Computed values

hydroxylated α-cristobalite SiO2(101) (single silanols, 4.9 OH/nm²), band of the O-H stretch of weakly hydrogen-bonded OH bonded to Si (the lower in wavenumber of 2 such; one mode per cell) at the reacting site before the step O-H* + Si(nPr)Cl3 → O-Si(nPr)Cl2* + HCl, 1.6 nm² surface cell
functional: rev-vdW-DF2
remark: such values missed their lab check in r2SCAN+rVV10
harmonic vibrational wavenumber ν̃: 3540 1/cm